Computed values

## Sr2Zn3 [Immm]
mBEEF results
density of states within about 0.2 eV of the Fermi level: 0.555 states/eV per atom

## MnCo [No. 51], pressurized to 4 GPa
HSE12 results
density of states within about 0.2 eV of the Fermi level: 0.385 states/eV per atom
mean Fermi velocity: 6.551 10⁵ m/s

## Ti2RuMoN4 [P-6m2]
r²SCAN+SOC results
density of states within about 0.2 eV of the Fermi level: 0.548 states/eV per atom

## InNiBi [No. 216]
TM results
density of states within about 0.2 eV of the Fermi level: 0.411 states/eV per atom
mean Fermi velocity: 7.517 10⁵ m/s